Simulation summary

Crystal, System, Method, Remark, Result
hydroxylated SiO2(101) in the α-cristobalite phase with 4.9 single (Q³) silanol sites per nm², "reaction O-H* + MoOCl4 → O-MoCl4(OH)*, simulation cell cross-section 1.63 nm²", r2SCAN+rVV10, -, Bader charge of the reacting Mo atom at the transition state 2.56 e
pristine W(110), "reaction MoCl5 → MoCl4* + Cl* at a full inhibitor layer of thiophene (bound by thiophene → C4H4S*; 2.7 per nm²), less one molecule per cell,, simulation cell cross-section 1.48 nm²", r2SCAN+rVV10, -, Bader charge of the reacting Mo atom at the transition state 1.22 e; Bader charge of the reacting Cl atom at the transition state -0.58 e
"amorphous Si3N4 with 4.3 NH2 and 4.3 NH per nm², carrying the product of N-H* + Mo(NtBu)2(NMe2)2 → N-Mo(NtBu)2(NMe2)* + HNMe2", "reaction Mo(NtBu)2(NMe2)* + H2 → MoH(NtBu)2* + HNMe2, 2.33 nm² cell", r2SCAN+rVV10, one patch of a glass that a learned potential made; the reference surface relaxed to a lower form; the slab has a lower form, Bader charge of the reacting Mo atom at the transition state 2.26 e; Bader charge of the reacting N atom at the transition state -1.19 e
pristine Mo(110), "reaction Mo(PhEt)2 → C16H19Mo* + H* (by C-H scission; Mo(PhEt)2 = bis(ethylbenzene)molybdenum), simulation cell cross-section 1.12 nm²", r2SCAN+rVV10, crowded by its periodic images, Bader charge of the reacting Mo atom at the transition state 0.26 e; Bader charge of the reacting C atom at the transition state -0.38 e; Bader charge of the reacting H atom at the transition state -0.17 e